Calculated properties

- LaP<sub>7</sub> (space group P2<sub>1</sub>/c): r2SCAN+rVV10 calculated electronic band gap 1.02 eV
- Rb<sub>16</sub>Hg<sub>7</sub>CrF<sub>32</sub> (space group P4/mmm): r2SCAN0 calculated electronic band gap 0.00 eV
- CsLaZnTe<sub>3</sub> (space group Cmcm): HSE06 calculated electronic band gap 2.27 eV; vs observed: band gap = 2.12 eV (orthorhombic, approximate)
- α-MnMoO<sub>4</sub>: r²SCAN calculated electronic band gap 1.92 eV
- Ba<sub>16</sub>Zr<sub>3</sub>Ti<sub>12</sub>IrO<sub>48</sub> (space group R3m): HSE06 calculated electronic band gap 1.58 eV
- vacancy-ordered double perovskite Cs<sub>2</sub>HfI<sub>6</sub>: r²SCAN calculated electronic band gap 2.51 eV
- Cs3CdTe3 (space group C2/m): HSE06 calculated electronic band gap 1.70 eV
- B<sub>2</sub>S<sub>2</sub>O<sub>9</sub> (space group C2): HSE06 calculated electronic band gap 9.10 eV